Calculated properties

With r²SCAN on HSE06 geometries, we obtain for the N_i-Mn_Ga associate in gallium nitride (charge -1, spin 2, about Cs symmetry, nucleus: Ga with 4 N at 1.91 to 1.97 Å, 3.26 Å from the atom with the most spin) a quadrupole coupling eQVzz/h of ⁶⁹Ga of -14.1 MHz and a net spin on the atom (in its Voronoi cell) of 0.008 electrons.
Calculations on Mo on Ga's site in beta-Ga2O3 (C2/m) (charge 0, spin 3/2, on the Ga site with 6 O at a mean 2.00 Å, about Cs symmetry, nucleus: Ga with 4 O at 1.82 to 1.86 Å, 3.37 Å from the atom with the most spin, mean of 2 alike) with r²SCAN on HSE06 geometries yield a quadrupole coupling eQVzz/h of ⁶⁹Ga of 14.1 MHz and a net spin on the atom (in its Voronoi cell) of 0.006 electrons.